Simulation summary

Task: estimate the r2SCAN shifted to the HSE06 gap result for Sr<sub>2</sub>Ti<sub>2</sub>SbAsOF<sub>2</sub> [I4mm].
Answer: refractive index extrapolated to infinite wavelength 4.57, ion-clamped dielectric constant 20.9, optical constant n at 589 nm 2.61, optical birefringence (λ → ∞) 2.492, optical birefringence at 589 nm 0.717 and E<sub>onset</sub> (direct absorption, α = 1/μm) 0.51 eV